First-principles data

Calculations on the (001) face of orthorhombic HfCu2BaSe4 (space group No. 23) (slab thickness = 12.7 Å) with TM (remark: doubtful: it includes the strain energy of another functional's geometry) yield a specific surface energy of 0.33 J m⁻².
With DFT (r2SCAN), we obtain for the (10-10) surface of Fe2Co3Ge (space group P-3m1) (3.4 Å film) a specific surface energy of 2.42 J m⁻².
With hybrid DFT (HSE06), we obtain for the (010) surface of TiTaAl4 (space group Cmcm) (18.2 Å film) (remark: doubtful: it includes the strain energy of another functional's geometry) a specific surface energy of 1.87 J m⁻².
With r2SCAN+D3(BJ), we obtain for the (11-20) face of hexagonal LuRbO2 (space group No. 194) (slab thickness = 5.1 Å) a specific surface energy of 1.35 J m⁻².